Q: What does HSE06 on r²SCAN geometries give for a Ga atom (bonded to 4 O; 2.44 Å from the defect) at interstitial H (charge -1; as a hydroxyl; nearest metals Ga at 2.4 Å, In at 2.5 Å, In at 2.7 Å, In at 2.9 Å and In at 3.1 Å) in InGaZnO4 with an amorphous structure (remark: such values missed their lab check; a learned potential made the glass; metals trap two of the electrons, and in HSE06 such forms are almost never as stable as charge +1; includes a lasting rearrangement of the glass)?
A: The ⁷¹Ga quadrupole coupling C_Q (eQV_zz/h) is 21.8 MHz.